Formula, Space group, Theory, Enthalpy of formation [eV per atom]
monoclinic Mg5Be7As8, P21/m, r2SCAN+rVV10, -0.5
Sc2TiSnO6, Ibca, r2SCAN+rVV10, -3.0